Calculated properties

r²SCAN predicts that Al7Mn5Zr in Cm has an average Bader volume of Zr of 16.0 Å^3, an average Bader volume of Mn of 17.0 Å^3 and an average Bader volume of Al of 13.3 Å^3.
r²SCAN predicts that Sc4SiPTe2 in P2/m has an average Bader volume of Sc of 11.7 Å^3, an average Bader volume of Si of 31.1 Å^3, an average Bader volume of P of 29.6 Å^3 and an average Bader volume of Te of 36.4 Å^3.
r²SCAN predicts that Pr2SbO5F in P21/c has an average Bader volume of Pr of 16.3 Å^3, an average Bader volume of Sb of 9.0 Å^3, an average Bader volume of O of 13.0 Å^3 and an average Bader volume of F of 12.3 Å^3.
r2SCAN+U predicts that CoSr2O4 in P1 has an average Bader volume of Sr of 16.0 Å^3, an average Bader volume of Co of 6.9 Å^3 and an average Bader volume of O of 13.2 Å^3.
r²SCAN predicts that Al20Cr2Gd in Fd-3m has an average Bader volume of Gd of 17.8 Å^3, an average Bader volume of Cr of 19.0 Å^3 and an average Bader volume of Al of 15.7 Å^3.
r²SCAN predicts that TcPbF6 in C2/m has an average Bader volume of Pb of 22.9 Å^3, an average Bader volume of Tc of 10.6 Å^3 and an average Bader volume of F of 16.7 Å^3.
r²SCAN predicts that CuMgBaAs2 in I-4m2 has an average Bader volume of Ba of 27.1 Å^3, an average Bader volume of Mg of 6.0 Å^3, an average Bader volume of Cu of 17.0 Å^3 and an average Bader volume of As of 32.5 Å^3.
r²SCAN predicts that Ga2InIr2NiZr3 in Amm2 has an average Bader volume of Zr of 13.5 Å^3, an average Bader volume of Ni of 15.4 Å^3, an average Bader volume of Ir of 24.0 Å^3, an average Bader volume of In of 19.3 Å^3 and an average Bader volume of Ga of 16.0 Å^3.
r²SCAN predicts that Ca2PdPt3Zn4 in P-4m2 has an average Bader volume of Ca of 13.7 Å^3, an average Bader volume of Pd of 20.2 Å^3, an average Bader volume of Pt of 26.6 Å^3 and an average Bader volume of Zn of 14.2 Å^3.
r2SCAN+rVV10 gives Bi4Al2Ba3 in C2/c an average Bader volume of Ba of 31.4 Å^3, an average Bader volume of Al of 14.3 Å^3 and an average Bader volume of Bi of 54.3 Å^3.
r²SCAN gives Ti2Pd2Au in Cmcm an average Bader volume of Ti of 9.9 Å^3, an average Bader volume of Pd of 18.2 Å^3 and an average Bader volume of Au of 23.2 Å^3.
r²SCAN predicts that Ga6Pd4La in P-6m2 has an average Bader volume of La of 21.9 Å^3, an average Bader volume of Pd of 19.5 Å^3 and an average Bader volume of Ga of 15.0 Å^3.
r²SCAN predicts that Mg5Rh4Cu in P4/mmm has an average Bader volume of Mg of 5.3 Å^3, an average Bader volume of Rh of 24.9 Å^3 and an average Bader volume of Cu of 22.1 Å^3.
r²SCAN gives SrAl2(SeO3)4 in P-1 an average Bader volume of Sr of 17.7 Å^3, an average Bader volume of Al of 3.2 Å^3, an average Bader volume of Se of 14.4 Å^3 and an average Bader volume of O of 14.2 Å^3.
r²SCAN predicts that Sn3AuNi4La2 in P-4m2 has an average Bader volume of La of 22.1 Å^3, an average Bader volume of Ni of 16.1 Å^3, an average Bader volume of Au of 23.1 Å^3 and an average Bader volume of Sn of 22.6 Å^3.
r2SCAN+rVV10 predicts that VRa2Se4 in P21/m has an average Bader volume of Ra of 31.6 Å^3, an average Bader volume of V of 11.2 Å^3 and an average Bader volume of Se of 36.8 Å^3.
r2SCAN+rVV10 predicts that C8H9BrF3NO in P1 has an average Bader volume of C of 7.7 Å^3, an average Bader volume of H of 6.1 Å^3, an average Bader volume of O of 17.3 Å^3, an average Bader volume of N of 13.2 Å^3, an average Bader volume of Br of 35.6 Å^3 and an average Bader volume of F of 15.1 Å^3.
r²SCAN gives UIrB3 in P63/mmc an average Bader volume of U of 16.3 Å^3, an average Bader volume of Ir of 16.0 Å^3 and an average Bader volume of B of 8.3 Å^3.
r²SCAN predicts that Ga4NbTi2 in I4/mmm has an average Bader volume of Ti of 11.0 Å^3, an average Bader volume of Nb of 17.7 Å^3 and an average Bader volume of Ga of 17.8 Å^3.
r²SCAN predicts that Fe3Cr3GeAs2 in P-62m has an average Bader volume of Cr of 11.8 Å^3, an average Bader volume of Fe of 12.3 Å^3, an average Bader volume of Ge of 16.6 Å^3 and an average Bader volume of As of 19.6 Å^3.
r²SCAN gives RbScCr2O8 in P-3m1 an average Bader volume of Rb of 25.9 Å^3, an average Bader volume of Sc of 8.4 Å^3, an average Bader volume of Cr of 7.4 Å^3 and an average Bader volume of O of 18.0 Å^3.
r2SCAN+rVV10 predicts that CdBeTe2 in P-4m2 has an average Bader volume of Cd of 23.6 Å^3, an average Bader volume of Be of 3.3 Å^3 and an average Bader volume of Te of 42.7 Å^3.
r²SCAN predicts that InZn2Mg8 in C2/m has an average Bader volume of Mg of 10.9 Å^3, an average Bader volume of Zn of 48.9 Å^3 and an average Bader volume of In of 53.0 Å^3.
r²SCAN predicts that Ni2Mg2Y in I4/mmm has an average Bader volume of Y of 16.8 Å^3, an average Bader volume of Mg of 7.1 Å^3 and an average Bader volume of Ni of 30.1 Å^3.